First-principles data

According to r²SCAN, a Cd substitutional on Ag (CdAg) in 2H-silver nickelate (P6_3/mmc) (1 of 8 replaced) has an a-axis length of 2.940 Å, a length of lattice vector c of 12.20 Å, an average of the 2 shortest interatomic distances from the doping site of 2.073 Å and a relative change in volume per atom of 0.918 %. According to r²SCAN, the (100) Au2Cu2Sn surface (P4/mbm) (10.4-Å-thick slab) has a mean nearest-neighbour distance of 2.574 Å, a film thickness (nucleus to nucleus) of 8.884 Å and a shortest nearest-neighbor distance of 2.386 Å. At the GGA-PBEsol level, Ir substituting for Pt in L12 Pt3In (Pm-3m) (1 in 24) shows a density of electronic states g(E) within roughly 0.4 eV on either side of the Fermi level of 0.706 states/eV per atom. At the LDA level, S5Se5Sn3Zr2 (Cm) (remark: doubtful: it includes the strain energy of another functional's geometry) shows a ΔHf of -0.80 eV per atom.